LAK run on lutetium titanium nitride Lu3TiN4 [Pm-3m] (remark: doubtful: it includes the strain energy of another functional's geometry) finished: energy of mixing from LuN and TiN in the Fm-3m structure = 130.2 meV/atom